First-principles data

CaAl2O4 in P2_1/m, (010) slab, thickness t = 9.4 Å by DFT-PBEsol → specific surface energy 1.0 J m-2